## ordered Hf₀.₅Zr₀.₅RhSb (R3m)
DFT-PBEsol results
electron effective mass m*: 1.58 m_0

## Zn4S3Se (P-4m2)
DFT-HSE06 results
calculated lowest direct bandgap: 3.030 eV

## ordered BaGe₀.₅Si₀.₅N₂ (I-4)
DFT-r2SCAN results
ρ_calc: 5.933 g/cm^3
mean distance to the closest neighbouring atom: 2.030 Å
unit-cell parameter a: 5.679 Å
c-axis lattice parameter: 7.488 Å
⟨d⟩ from the Ba site to its 4 NNs: 2.787 Å

## ordered GaTe₀.₂₅Se₀.₂₅S₀.₅ (R3m)
r2SCAN+D4 results
calculated lowest direct bandgap: 0.829 eV